Ru2AlSn (P4/mmm); LDA (remark: doubtful: it includes the strain energy of another functional's geometry); alloy formation enthalpy from the Pm-3m parent compounds RuAl and RuSn 6.511 meV/atom
HfSnS4 (P-3m1, No. 164), (0001)-plane biaxial strain: +1%; HSE06+D3(BJ); calculated bandgap 1.9 eV
Hg7S4Se3 (R3m); PBEsol; elastic stiffness c44 12.62 GPa; Hill-averaged Poisson ratio 0.377; isotropic aggregate V_P 3.107 km/s; polycrystalline transverse sound velocity 1.379 km/s; elastic Debye temperature θ_D 154.8 K
rhombohedral BiFeO3 (R3c, No. 161), (0001)-plane biaxial strain: -1%; HSE06; lowest zone-center optical phonon frequency (negative if imaginary) 80.67 cm-1
YZrPSe (R3m, No. 160); PBEsol; lowest zone-center optical phonon frequency (negative if imaginary) 151.3 cm-1; ab-plane electron-phonon resistivity at 300 K 37.89 μΩ cm; ρ_c (phonon-limited, 300 K) 102.5 μΩ cm; dimensionless electron–phonon coupling λ_el-ph 0.274; mean free path of electrons at 300 K 8.715 nm
Pb2SeTe (R-3m, No. 166), (0001)-plane biaxial strain: +3%; PBEsol (remark: without LO-TO splitting); highest phonon wavenumber at q = 0 (without LO–TO splitting) 130 cm-1
B3N2P (C222, No. 21); r²SCAN; E_f -0.5 eV atom⁻¹
LiBrF2 (P6_3/mmc, No. 194); PBEsol; electron effective mass 0.82 m0